Calculated properties

1. Al (Fm-3m), Ir_Al at the 1/2⟨110⟩ edge dislocation, Burgers vector 1/2⟨110⟩, line along ⟨112⟩, glide plane (111), one defect per 9.8 Å of line: DFT-PBEsol distance from Ir to its nearest atom (at the core) 2.61 Å, Löwdin charge of Ir (at the core) 0.26 e, distance of its best site from the core's centre 3.6 Å, excess Voronoi volume of its best site in the clean core -2.0 %
2. Zr (P63/mmc), substitutional Ir on the Zr site at a prismatic ⟨a⟩ edge dislocation, Burgers vector 1/3⟨11-20⟩, line along [0001], glide plane (1-100), one defect per 10.2 Å of line: DFT-PBEsol distance from Ir to its nearest atom (in the bulk) 2.70 Å, Löwdin charge of Ir (in the bulk) 0.16 e
3. Ir interstitial in a-CaMgSi2O6, charge 0, mean over cells' lowest sites: DFT-r2SCAN (remark: this method missed its lab check; a learned potential made the glass) distance from Ir to its nearest atom 1.93 Å
4. Ir interstitial in a-Si2N2O, charge +3, mean over cells' lowest sites: DFT-r2SCAN (remark: this method missed its lab check; a learned potential made the glass; the guest binds to a flaw of the glass in some cells) distance from Ir to its nearest atom 2.03 Å